Computed values

We ran vdW-DF-cx on rock-salt GaP (at 1.5 GPa) (remark: doubtful: it includes the strain energy of another functional's geometry) and found that its relative enthalpy ΔH vs. the P63/mmc polymorph is -262.1 meV/atom.